r2SCAN+rVV10 gives zb-GaN:Nd with Nd on 25% of cation sites (fully relaxed Ga36Nd12N48 supercell, one special quasi-random structure) an effective coordination number of gallium of 4.0, an average length of bonds to Ga of 1.972 Å, an effective coordination number of neodymium of 4.0, an average length of bonds to Nd of 2.306 Å, an effective coordination number of nitrogen of 3.5 and an average length of bonds to N of 1.998 Å.

r2SCAN+rVV10 predicts that layered hexagonal (held flat) GaN with Mg on 16.7% of the cation sites and Ge on 16.7% of the cation sites (stress-free, one quasi-random Ga32Mg8Ge8N48 cell) has an effective coordination number of gallium of 3.8, an average length of bonds to Ga of 1.960 Å, an effective coordination number of magnesium of 4.4, an average length of bonds to Mg of 2.083 Å, an effective coordination number of germanium of 4.0 and an average length of bonds to Ge of 1.905 Å.